Simulation summary

| crystal | symmetry | functional | result | experiment |
|---|---|---|---|---|
| Sr<sub>2</sub>Pd<sub>2</sub>Ag<sub>3</sub> | C2/m | r2SCAN | elastic constant C<sub>44</sub> 31.5 GPa; elastic constant C<sub>55</sub> 21.8 GPa; elastic constant C<sub>66</sub> 24.3 GPa; elastic constant C<sub>15</sub> -2.4 GPa; elastic constant C<sub>25</sub> 15.2 GPa; elastic constant C<sub>35</sub> -7.4 GPa | - |
| Ni3Si | I4/mmm | r2SCAN | ΔH<sub>f</sub> -0.4 eV atom⁻¹ | Ni3Si (Pm-3m): formation enthalpy = -149.1 kJ/mol (298 K) |
| Mg<sub>7</sub>In<sub>6</sub> | R-3m | r2SCAN | average partial charge on magnesium by Bader partitioning 1.27 e; average partial charge on indium by Bader partitioning -1.07 e | - |
| Co<sub>4</sub>BP<sub>3</sub> | Pm | r2SCAN | elastic constant C<sub>11</sub> 485 GPa; elastic constant C<sub>12</sub> 111 GPa; elastic constant C<sub>13</sub> 120 GPa; elastic constant C<sub>22</sub> 361 GPa; elastic constant C<sub>23</sub> 156 GPa; elastic constant C<sub>33</sub> 422 GPa | - |
| C<sub>8</sub>H<sub>19</sub>ClGaN | P-1 | r2SCAN+rVV10 | energy separation ΔE to the next valence band 0.61 eV | - |
| La<sub>2</sub>NiCu<sub>3</sub> | Pmm2 | r2SCAN | average partial charge on lanthanum by Bader partitioning 1.42 e; average partial charge on nickel by Bader partitioning -0.82 e; average partial charge on copper by Bader partitioning -0.67 e | - |
| Ag<sub>2</sub>AuAsSe<sub>4</sub> | I-4 | r2SCAN+rVV10 | ΔH<sub>f</sub> 0.0 eV atom⁻¹ | - |
| ScMgHf<sub>2</sub>N | P4/mmm | r2SCAN | imaginary dielectric function ε<sub>2</sub> (interband only) at 3 eV 12; imaginary dielectric function ε<sub>2</sub> (interband only) at 5 eV 5.3 | - |
| LaTh<sub>4</sub>Se<sub>5</sub> | C2/m | r2SCAN+rVV10 | reflection dip wavelength λ<sub>dip</sub> 460 nm; R at the reflectance dip 20 % | - |
| Ba<sub>2</sub>Nd<sub>2</sub>Fe<sub>4</sub>O<sub>11</sub> | Cmmm | r2SCAN+U | average partial charge on barium by Bader partitioning 1.57 e; average partial charge on neodymium by Bader partitioning 2.22 e; average partial charge on iron by Bader partitioning 1.83 e; average partial charge on oxygen by Bader partitioning -1.36 e | - |
| LaNiI | P-3m1 | r2SCAN+rVV10 | minimum Ni–Ni interatomic distance 2.44 Å; NN La–Ni separation 2.94 Å; NN La–I separation 3.30 Å | - |
| Hf<sub>4</sub>WZn<sub>3</sub> | P4/mmm | r2SCAN | mean imaginary dielectric constant ε₂ due to interband transitions at wavelengths of 800 to 2500 nm 31 | - |
| PdInSn<sub>3</sub> | C2/m | r2SCAN | mean Pd Bader volume 20.9 Å3; mean In Bader volume 23.3 Å3; mean Sn Bader volume 26.3 Å3 | - |
| Er<sub>3</sub>Cu<sub>4</sub>Si<sub>4</sub> | Immm | r2SCAN | volume-normalised absorption cross-section of a small spherical particle in water over 400–700 nm 12 μm²/μm³; volume-normalised absorption cross-section of a small spherical particle in water over 700–1350 nm 5.0 μm²/μm³ | - |
| Hg<sub>4</sub>SiS<sub>6</sub> | Cc | r2SCAN | band-gap shift per unit pressure 9.3 meV/GPa; calculated slope of E<sub>g</sub> versus the natural logarithm of volume -0.37 eV; calculated V(∂E<sub>g</sub>^dir/∂V) -0.56 eV; bulk modulus under hydrostatic loading 40.1 GPa | - |
| NaSr<sub>3</sub>IrO<sub>6</sub> | R-3c | r2SCAN | largest local spin moment inside an integration sphere 0.82 Bohr magnetons; energy change from the most favourable altermagnetic order to the most favourable competing order -5.0 meV per magnetic atom | - |